DFT results

Compound & Space group & Method & Formation energy [eV per atom] \\
\hline
BeCN$_2$ & I$\bar{4}$m2, No. 119 & r2SCAN & -0.57 \\